| formula | symmetry | functional | average distance from the Hf site to its 6 nearest neighbors [angstrom] |
|---|---|---|---|
| Hf4CoSe8 (hafnium cobalt selenide) | C2/m, monoclinic | DFT-r2SCAN | 2.680 |